DFT results

Mg2NiAg [P4/mmm, No. 123] was studied in r2SCAN meta-GGA, where its resistivity times mean free path along worst axis equals 11.1 ×10⁻¹⁶ Ω m².